Calculated properties

| formula | symmetry | system | theory | remark | formation energy [eV] |
|---|---|---|---|---|---|
| alpha-OsP4 | P21/c | neutral Li interstitial, 30-atom cell, P-rich | TM | doubtful: it includes the strain energy of another functional's geometry | 1.0 |